First-principles data

Si2N2O (disilicon dinitride oxide) (#36), sinoite, cell setting a > b > c, stretched along [010] with the remaining stresses relaxed
functional: DFT-PBEsol
true stress σ at a tensile strain of 1%: 2.12 GPa
true stress σ at a tensile strain of 2.5%: 5.40 GPa
true stress σ at a tensile strain of 5%: 11.0 GPa
true stress σ at a tensile strain of 7.5%: 16.6 GPa
true stress σ at a tensile strain of 10%: 22.1 GPa
true stress σ at a tensile strain of 12.5%: 27.4 GPa